Computed values

* (V_N + 2H) defect near the interface of Si3N4 on the polar surfaces of GaN, distance from interface 1 1.4 Å, within GaN, (0001) Ga-face in contact with Si3N4: HISS (remark: one site in one model; shallow levels aren't counted; the passivant doesn't stay bonded at the defect; its depth differs with its charge) stable defect charge at EF − EV = 0, with EV that of GaN 3 e, stable defect charge state at EF = EC of GaN -1 e